Simulation summary

formula, case, theory, remark, result
reaction Cu(dmap)* + O* → Cu(CH3N(CH3)CH2C(CH3)O)* + OH* on Cu(111), dmap: 1-dimethylamino-2-propoxide, optB88-vdW//rev-vdW-DF2, the same calculation in rev-vdW-DF2 missed its lab check, activation barrier from the separately adsorbed reactants 1.05 eV
"SiO2(101) (α-cristobalite, single SiOH: 4.9 nm⁻²)", "C atom (in C2H6O2Si; bonded to 3 H and O; one of 2 alike) of the adsorbed product of the step O-Si(nPr)(OMe)2* + H → O-Si(OMe)2* + C3H8 (earlier: Si(nPr)(OMe)3 binds at O-H and loses OMe as MeOH), surface coverage 0.61 nm⁻²", PBEsol ΔSCF on r²SCAN+rVV10 geometries, not checked against measurements; the product may have lower forms, core-level C 1s binding-energy shift (relative to C bonded to 3 H and O in gaseous Si(nPr)(OMe)3) 0.08 eV